Calculated properties

Within mBJ, NiCO3 (R-3c) (+4.5% shear strain between [11-20] and [1-100]) is found to have a magnetic moment of 0.00 Bohr magnetons per atom.